Calculated properties

According to rev-vdW-DF2, SiH2I2 on an initially clean (111) surface of CoSi2, topmost layers Si-Co-Si (coverage 0.91 × 10¹⁴ cm⁻², molecular state) (remark: at best metastable, as a reacted form is lower in r2SCAN+rVV10) has a shortest bond from adsorbate I to surface Co of 2.70 Å.